compound & symmetry & theory & remark & bulk over shear modulus & longitudinal sound speed [km/s] & transverse sound speed [km/s] & mean sound speed [km/s] & Debye temperature [K] & minimum lattice thermal conductivity [W/(m K)] \\
\hline
Ti$_{4}$FeN$_{2}$ & Cmcm & r²SCAN & metallic, and in good metals electrons carry most of the heat & 1.56 & 8.62 & 5.07 & 5.62 & 737 & 2.0 \\
Y$_{3}$Ag$_{2}$Zn$_{4}$ & C2/m & r²SCAN & metallic, and in good metals electrons carry most of the heat & 2.40 & 4.14 & 2.14 & 2.40 & 260 & 0.62 \\
MnInCr$_{4}$S$_{8}$ & F$\bar{4}$3m & r²SCAN & metallic, and in good metals electrons carry most of the heat & 2.44 & 5.70 & 2.94 & 3.29 & 367 & 0.90 \\
Zr2CoAl3 & P63/mmc & r²SCAN & metallic, and in good metals electrons carry most of the heat & 1.37 & 6.86 & 4.17 & 4.61 & 538 & 1.3 \\
MgNi$_{4}$O$_{8}$ & R$\bar{3}$m & r²SCAN+U & - & 1.66 & 6.90 & 3.99 & 4.43 & 606 & 1.8 \\
C16H20S2Si2 & P21/c & r²SCAN+rVV10 & - & 1.74 & 3.72 & 2.12 & 2.36 & 320 & 0.92 \\
ZrVGe & I4/mmm & r²SCAN & metallic, and in good metals electrons carry most of the heat & 1.55 & 5.96 & 3.51 & 3.89 & 449 & 1.1 \\
LiInThBr$_{6}$ & P$\bar{3}$1c & r²SCAN+rVV10 & - & 2.84 & 2.31 & 1.13 & 1.27 & 116 & 0.24 \\
C$_{6}$H$_{4}$ClOTl & I$\bar{4}$ & r²SCAN+rVV10 & - & 3.01 & 2.39 & 1.15 & 1.29 & 162 & 0.47 \\
SrTa$_{2}$Nb$_{2}$O$_{6}$ & P4/mmm & r²SCAN & metallic, and in good metals electrons carry most of the heat & 1.74 & 6.65 & 3.79 & 4.22 & 538 & 1.5 \\
La4CuZn & P4/mmm & r²SCAN & metallic, and in good metals electrons carry most of the heat & 1.69 & 3.19 & 1.83 & 2.04 & 196 & 0.40 \\
SrYIn$_{6}$ & P4/mmm & r²SCAN & metallic, and in good metals electrons carry most of the heat & 1.78 & 3.47 & 1.96 & 2.18 & 219 & 0.47 \\
Mn3Pd4Ga & I4/mmm & r²SCAN & metallic, and in good metals electrons carry most of the heat & 2.30 & 4.97 & 2.61 & 2.92 & 354 & 0.94 \\
Ba$_{3}$SbO & Pm$\bar{3}$m & r²SCAN+rVV10 & metallic, and in good metals electrons carry most of the heat & 1.79 & 3.71 & 2.10 & 2.34 & 221 & 0.45 \\
CuNiCo4Se8 & F-43m & r²SCAN & metallic, and in good metals electrons carry most of the heat & 2.65 & 4.83 & 2.42 & 2.71 & 312 & 0.80 \\
Y$_{3}$Pt$_{2}$Ge$_{4}$ & C2/m & r²SCAN & metallic, and in good metals electrons carry most of the heat & 2.02 & 4.53 & 2.47 & 2.76 & 299 & 0.70 \\